DFT results

| Formula | Symmetry | Case | experiment | Theory | Remark | CBM depth below vacuum [eV] |
|---|---|---|---|---|---|---|
| zinc blende AlAs | F-43m | (110) surface, 14.1-Å-thick slab | AlAs (F-43m): electron affinity 3.5 eV (300 K) | RPBE | - | 4.40 |
| Cd₂HgSSe₂ | Imm2 | (100) surface, 4.3-Å-thick slab | - | HSE06@PBE | - | 3.79 |
| In₄AlP₃Sb₂ | R3m | (010) surface, 8.6-Å-thick slab | - | HSE06+D3(BJ) | - | 3.73 |
| ordered Zr₀.₅Ti₀.₅O₂ | P2/c | (001) surface, 10.3-Å-thick slab | - | PBE | - | 3.86 |
| ordered InSe₀.₅S₀.₅ | R3m | two-dimensional (2D) nanosheet, 2-layer stack | - | PBE+D3(BJ) | doubtful | 4.85 |
| CdI2-type MgCl₂ | - | two-dimensional (2D) nanosheet, 4-layer stack | - | rSCAN | - | 2.02 |
| PbSnSeTe | R3m | (11-20) surface, 8.7-Å-thick slab | - | PBE | - | 3.85 |
| GaVC₂ | R3m | (11-20) surface, 9.9-Å-thick slab | - | PBEsol | - | 3.94 |
| ordered BiBr₀.₅Cl₂.₅ | - | two-dimensional (2D) nanosheet | - | MS2 | doubtful | 4.13 |
| PtSeS | - | two-dimensional (2D) nanosheet | - | PBEsol | - | 4.50 |
| zinc blende GaP | F-43m | (110) surface, 15.6-Å-thick slab | electron affinity 3.45 eV (single crystal, (110) face, cleaved surface, approximate preliminary value, photoemission) | HSE06@PBE | - | 3.91 |
| Ga₃P₃H₂ | R3m | two-dimensional (2D) nanosheet, 2-layer stack | - | optB88-vdW | doubtful | 2.49 |
| 4H-SnS₂ | P6₃mc | two-dimensional (2D) nanosheet, 3-layer stack | SnS2 (P-3m1): electron affinity 4.2 eV | LDA | - | 5.67 |
| ordered AlP₀.₂₅As₀.₇₅ | Cm | (010) surface, 4.0-Å-thick slab | - | LDA | - | 3.94 |
| MgTa2O6 | P42/mnm | (001) surface, 4.6 Å film | - | LDA | - | 6.02 |
| SiO₂ | P2₁ | (100) surface, 4.4-Å-thick slab | SiO2 (phase not stated): electron affinity 0.9 eV | RPBE | - | 2.50 |